| Compound | Symmetry | System | Theory | Remark | Result |
|---|---|---|---|---|---|
| bimolecular gas-phase exchange MoF5 + SiH2Cl2 → MoHF4 + SiHCl2F | - | - | PW6B95-D3(BJ)//ωB97X-D3(BJ) (ωB97X-V for some structures) | not checked against measurements | activation enthalpy ΔH‡ at 298 K for the doublet pathway from isolated reactants 29.1 kJ mol⁻¹ |
| reaction Ni(tmeda)Cl2* → Ni(tmeda)Cl* + Cl* on Al/Ni-terminated NiAl(110) precovered with 5.5 C2H5 per nm² | - | 1.64 nm² cell, tmeda: tetramethylethylenediamine | rev-vdW-DF2 | this method missed its lab check on clean surfaces' barriers; the layer has a lower arrangement that the search missed; the saddle has no imaginary mode on a rigid slab; the layer rearranges into a higher form than its reference, and a lower one may exist; the search may have missed a lower arrangement of the layer; any barrier to entering the layer is left out | transition-state energy relative to the gas-phase reactant -0.52 eV |
| near-interface As vacancy in Al2O3/In0.5Ga0.5As(110) | - | interface 1, upper (110) surface of In0.5Ga0.5As adjoining Al2O3: site 3.1 Å within In0.5Ga0.5As, bonded to 2 Ga + 2 In | r2SCAN meta-GGA | one site in one model; one charge is only metastable; not converged with the cell's size; the same calculation in HSE06 missed its lab check | trap energy ET − EV for the +3/+1 transition, with respect to the In0.5Ga0.5As valence band -0.34 eV; trap energy ET − EV for the +2/+1 transition, with respect to the In0.5Ga0.5As valence band -0.42 eV |
| α-Al2O3 | R-3c | Mn on Al's site, charge 0, spin 2, about C1 symmetry, nucleus: Mn with 6 O at 1.88 to 2.08 Å, part of the defect and with the most spin | HSE06 hybrid DFT | not checked against measurements | ⁵⁵Mn quadrupole coupling constant CQ 79.6 MHz; quadrupolar asymmetry parameter ηQ 0.15 |